DFT results

r2SCAN+rVV10 gives a MoSe2/MoS2 heterobilayer an E_bind of 17.5 meV/Å^2, a separation between the two sheets of 3.48 Å and an interface dipole barrier of -0.0269 eV.

r2SCAN predicts that the amorphous ZrO2/Ta3Ti interface (remark: a learned potential made the glass; this method failed a lab check: effective work function on HfO₂) has an effective work function of 3.83 eV.